First-principles data

Compound; System; Theory; Remark; O-Al bond length (min) [Å]; O-Al bond length (max) [Å]; Surface–adsorbate O–Si bond length [Å]
clean α-Al2O3(0001); "surface O atom (bonded to 3 Al, and to Si of the adsorbate; level with the adsorbate-free surface's top heavy atom) beside intact adsorbed SiH2, surface coverage 0.73 nm⁻²"; r2SCAN+rVV10; at best metastable, as a reacted form is lower; 1.87; 2.03; 1.81